CdNiLa2O6 (#148), R-3-ordered, unlike-pair fraction 50% / PBE0 (remark: doubtful: it includes the strain energy of another functional's geometry) / energy per atom referenced to the R-3-ordered phase with 57% unlike pairs: 68.28 meV per atom